formula	case	functional	remark	ZPE correction to ΔE_rxn (product relative to separated reactants) [eV]
Si(100)(2×1) with two H atoms per dimer (one on each Si)	etch step (*Si)2(*SiH)SiBr + Br2(g) → (*Si)2SiBr2 + *SiHBr (Br2 breaking the Si-Si dimer bond), 1.18 nm² cell	r2SCAN+rVV10	the molecule's second half may instead land elsewhere or escape	0.04